DFT results

[r2SCAN meta-GGA] KNaMg3O4 (space group Cm): density = 2.71 g/cm³, energy above competing phases = 57 meV/atom, cohesive energy = 4.40 eV/atom
[r2SCAN meta-GGA] YNiO₃(11-2) surface (space group Pnma, orthorhombic): adsorption energy of whole H2 in r2SCAN = -0.14 eV
[DFT-LDA] YTa₃O₉ (space group P2₁/m, monoclinic): formation energy = -3.38 eV per atom
[HSE06 hybrid DFT] CuSbS₃ (space group R-3, rhombohedral): volume = 23.1 Å³ per atom